With r2SCAN, we obtain for BaCaO₅Sr₃ [Cm, No. 8] a mean electron effective mass of 0.54 electron masses.
Calculations on InN₄ScY₂ [P4mm, No. 99] with TASK yield a mean electron effective mass of 0.33 electron masses.
With r2SCAN, we obtain for O₆PbSnTi₂ [I4mm, No. 107] (remark: doubtful) a mean electron effective mass of 1.08 electron masses.
With PBEsol+D3(BJ), we obtain for In₂SSeTe [Cc, No. 9] (remark: doubtful: it relaxed to a cell whose proportions differ from the given one's by over 8%) a mean electron effective mass of 0.18 electron masses.
Calculations on W4TeSe7 [Cm] with r2SCAN+rVV10 (remark: doubtful) yield a mean electron effective mass of 0.49 electron masses.
With LDA, we obtain for Cl₄KRbTl₂ [P2/m, No. 10] a mean electron effective mass of 0.43 electron masses.
With r2SCAN, we obtain for CdMg₂O₄Zn [I4̄, No. 82] a mean electron effective mass of 0.29 electron masses.
Calculations on AlNaSe₂ [R3̄m, No. 166] with r2SCAN yield a mean electron effective mass of 0.37 electron masses.
Calculations on MgSe₄Zn₃ [Pm, No. 6] with r2SCAN yield a mean electron effective mass of 0.15 electron masses.
With PBEsol, we obtain for AlGaPSb [I2₁2₁2₁, No. 24] a mean electron effective mass of 0.11 electron masses.
With optB88-vdW, we obtain for In₄SSe₅ [Cm, No. 8] a mean electron effective mass of 0.32 electron masses.
With LAK, we obtain for Al₃As₂GaSb₂ [Cm, No. 8] a mean electron effective mass of 0.16 electron masses.
Calculations on BaF₆Pd [Fm3̄m, No. 225] with PBEsol (remark: doubtful) yield a mean electron effective mass of 1.15 electron masses.
Calculations on Li₂RbSb [R3m, No. 160] with WC yield a mean electron effective mass of 0.16 electron masses.
Calculations on Sr2SnTe3 [Immm] with PBEsol yield a mean electron effective mass of 0.14 electron masses.
Calculations on HSeTl [P1̄, No. 2] with SCAN+rVV10 yield a mean electron effective mass of 0.23 electron masses.
With LDA, we obtain for KLaRbS₂Te₂Y [P2/m, No. 10] (remark: doubtful) a mean electron effective mass of 0.41 electron masses.
Calculations on Cl₂SSr₂ [R3̄m, No. 166] with r2SCAN+D3(BJ) yield a mean electron effective mass of 0.70 electron masses.
With r2SCAN, we obtain for LaAl4AgS8 [R3m] a mean electron effective mass of 0.38 electron masses.
With HSE06, we obtain for K₄STe [R3̄m, No. 166] a mean electron effective mass of 0.34 electron masses.
Calculations on Mg3SSeTe [Cm] with PBEsol yield a mean electron effective mass of 0.20 electron masses.
Calculations on As₃PPd₂Rb₄ [Pm, No. 6] with PBEsol yield a mean electron effective mass of 0.40 electron masses.
With PBEsol, we obtain for CdK₂P₂Zn [P6̄m2, No. 187] (remark: doubtful: the gap is so narrow that the bands may be inverted) a mean electron effective mass of 0.07 electron masses.
With MVS, we obtain for Br₂GaI [P6₃/mmc, No. 194] a mean electron effective mass of 0.66 electron masses.
Calculations on PbAg2Se2 [P-3m1] with AK13 yield a mean electron effective mass of 0.23 electron masses.
Calculations on CdNa₂O₄Sn [I4̄, No. 82] with LDA yield a mean electron effective mass of 0.31 electron masses.
With r2SCAN, we obtain for Hg₃MgS₄ [C2/m, No. 12] (remark: doubtful: two programs disagree under PBEsol) a mean electron effective mass of 0.34 electron masses.
With PBEsol, we obtain for Mg₂STe₃Zn₂ [Pm, No. 6] a mean electron effective mass of 0.12 electron masses.
Calculations on MgInNO [Pmc21] with TASK yield a mean electron effective mass of 0.23 electron masses.
With PBEsol, we obtain for FO₄Sb₂Tl [C2/m, No. 12] a mean electron effective mass of 0.72 electron masses.
Calculations on Rb3K3Hg3TeSe2 [Imm2] with PBEsol (remark: doubtful) yield a mean electron effective mass of 0.43 electron masses.
With N12, we obtain for MgGaAlS3Te [P1] a mean electron effective mass of 0.31 electron masses.